Computed values

| crystal | symmetry | system | functional | ΔE_sub [eV] |
|---|---|---|---|---|
| WSTe | P-6m2 | P substituting for Te, 1 in 8 | r2SCAN+D3(BJ) | 0.1 |